Computed values

Task: estimate the DD-RSH-CAM result for W on Cd's site in zinc-blende CdS in F-43m.
Answer: distance between W and its nearest neighbor S in the +4 charge state 2.18 Å, off-centre displacement of the W atom at charge +4 0.05 Å, distance between W and its nearest neighbor S in the +3 charge state 2.24 Å, off-centre displacement of the W atom at charge +3 0.03 Å, distance between W and its nearest neighbor S in the +2 charge state 2.32 Å and off-centre displacement of the W atom at charge +2 0.02 Å

Task: estimate the B3LYP-D4/C-PCM result for the intermediate of the aqueous Al(OH)2(H2O)-NHAl(OH)2(H2O) + H2PO4⁻ reaction (Al–N cleavage, AlN cluster model) (3 further explicit waters, etchant at 1 mol/L, a path on which the metal first binds the new group; at this point: with the bond whole and a new group other than water on the metal).
Answer: d(Al–N) for the bond to the leaving group 1.939 Å

Task: estimate the HSE06 (partly with r²SCAN force constants) + T-matrix and Boltzmann transport result for the point defect Al_C in β-SiC (charge +3, 2 unpaired electrons, Al relaxed off the site, like an interstitial beside a vacancy, no free-carrier scattering, 1e20 defects/cm³) (remark: the same calculation in r2SCAN missed its lab check on dopants that give free carriers; the defect's scattering is probably a little low; leaves out scattering by the defect's spin or reorientation; may not be converged in the phonon mesh; from a small supercell, whose images affect the defect strongly).
Answer: LTC at 300 K with a 20 nm boundary MFP 25.7 W m-1 K-1, LTC at 300 K with a 100 nm boundary MFP 48.3 W m-1 K-1 and LTC at 300 K with a 1000 nm boundary MFP 75.1 W m-1 K-1

Task: estimate the r²SCAN with semicore states result for a Zn atom (bonded to 4 O at 1.93 to 2.04 Å) in amorphous indium gallium zinc oxide with an atomic ratio of In:Ga:Zn = 1:2:1 (defect-free, quenched sample 1) (remark: such values missed their lab check; a learned potential made the glass).
Answer: C_Q(⁶⁷Zn) 35.2 MHz

Task: estimate the ωB97M-V//ωB97X-D3(BJ) result for the gas-phase dissociation IrCp(C2H4)(CO)⁺ → IrCp(C2H4)⁺ + CO (remark: not checked against measurements; far from the other functionals).
Answer: energy of dissociation at 0 K 2.14 eV

Task: estimate the harmonic transition-state theory on optB88-vdW//rev-vdW-DF2 result for the reaction CCN* → C2* + N* on Co/Si-terminated CoSi(100) (remark: the same calculation in rev-vdW-DF2 missed its lab check on barriers).
Answer: log10 of the forward rate constant in s⁻¹ at 200 °C -2.7, log10 of the forward rate constant in s⁻¹ at 300 °C -0.1, log10 of the forward rate constant in s⁻¹ at 400 °C 1.8 and log10(k_rev/s⁻¹) at 300 °C, per site at unit coverages 4.8

Task: estimate the RPBE//rev-vdW-DF2 result for CH3CH2CH adsorbed on Si-terminated ZrSi2(021) (axes c < a < b) (remark: the same calculation in rev-vdW-DF2 missed its lab check).
Answer: ΔE_form (ref. CH4(g) and H2(g)) 2.64 eV

Q: What does RPBE on rescaled r²SCAN geometries give for the B_i–Cl_Cu defect pair in Cu in #225 (108-site supercell, 3.97 Å apart, sharing 1 host neighbour, B beside 6 Cu) (remark: not checked against measurements; the lone B has another site of nearly the same energy)?
A: The binding energy Eb (positive values indicate an attractive interaction) is 0.024 eV.

Task: estimate the transition-state theory on r²SCAN+rVV10 result for the reaction MoO2Cl2 → MoO2Cl* + Cl* at a full inhibitor layer of butylphosphonic acid (bound by BuPO3H2 → PC4H10O3* + ½ H2; 5.6 per nm²), less one molecule per cell, on pristine TiN(100) (1.78 nm² cell, gas at 10 Pa) (remark: not checked against measurements; the adsorbed precursor is ionized, so this holds only at about one per cell; the product can fall back, so it assumes a further step that takes 1 s; with estimated vibrations).
Answer: log10 of net reaction events per site per second at 250 °C, disregarding competing reactions -11.9, log10 of net reaction events per site per second at 400 °C, disregarding competing reactions -12.4 and log10 of net reaction events per site per second at 550 °C, disregarding competing reactions -12.7

Q: What does scalar-relativistic CCSD(T) give for an isolated pair of neutral Pd and Re atoms (lowest electronic state found, head-on collision, by centre-of-mass energy) (remark: not checked against measurements; lacks spin-orbit coupling, which matters here; less sure, as one determinant describes the pair poorly)?
A: The turning-point distance for a collision energy of 1 eV is 1.944 Å, the turning-point distance for a collision energy of 3 eV is 1.840 Å and the turning-point distance for a collision energy of 10 eV is 1.654 Å.

Task: estimate the PBE0-D3(BJ)/SMD//B3LYP-D4 with no outer waters result for the aqueous conversion of [La(C2H6O7P2)(H2O)6]⁺ (square antiprismatic, singlet, ligand bound by 2 phosphoryl O, protonated at alcohol O and phosphoryl O ×2) to [La(C2H6O7P2)(H2O)7]⁺ (capped square antiprismatic, singlet, ligand bound by 2 phosphoryl O, protonated at alcohol O and phosphoryl O ×2) (balanced by liquid water; ligand, in any protonation state: 1-hydroxyethane-1,1-diphosphonate) (remark: not checked against measurements).
Answer: standard Gibbs energy difference (products − reactants) at 25 °C 4.1 kJ/mol

Task: estimate the LAK on r²SCAN geometries result for an In atom (neighbours O at 2.08, 2.09, 2.13, 2.24, 2.38 and 2.64 Å; nearest metal Zn at 2.85 Å; 5.76 Å from the defect) at an O vacancy holding one H (charge 0; as H on metal; the missing O was bonded to 1 In, 1 Ga and 1 Zn; nearest metals Ga at 1.9 Å, Zn at 2.3 Å, In at 2.3 Å, Zn at 2.7 Å and In at 3.2 Å) in low-density amorphous InGaZnO4 (5.24 g/cm³) (remark: a learned potential made the glass; it may ionize in a larger cell; this form is never the stable one in HSE06).
Answer: site-projected s spin magnetisation (PAW sphere) 0.002 electrons, p-electron spin moment of the atom within its PAW sphere 0.000 electrons and atomic d spin population ρd within the PAW radius 0.000 electrons